amorphous Si3N4 with surface densities of 4.3 NH2 and 4.3 NH per nm², reaction [C5H9O2]* + MoO2Cl2 → Cl* + [C5H9O2]MoO2Cl at a full inhibitor layer of pivalic acid (bound by tBuCOOH + NH2* → C5H9O2* + NH3; 3.4 per nm²), less one molecule per cell,, 1.16 nm² supercell, gas pressure 10 Pa; transition-state theory on rev-vdW-DF2//r²SCAN+rVV10 (remark: not checked against measurements; from a constrained structure, not a true saddle; its edge-sharing tetrahedra may be unusually reactive; one patch of a glass that a learned potential made; the slab has a lower form; with estimated vibrations); log10 k_fwd (k_fwd in s⁻¹, adsorbed reactant) at 400 °C: 3.0
amorphous MoO3 with 4.1 × 10¹⁴ OH/cm² (model of Mo native oxide), reaction O-H* + MoOF4 → O-MoF4(OH)*, 1.46 nm² supercell, gas pressure 10 Pa; transition-state theory on HSE06-D3(BJ)//r²SCAN+rVV10 (remark: r2SCAN+rVV10 missed its lab check on sticking probabilities; an upper limit; from a constrained structure, not a true saddle; one patch of a glass that a learned potential made; with estimated vibrations); log10 k_fwd (k_fwd in s⁻¹, adsorbed reactant) at 250 °C: 0.1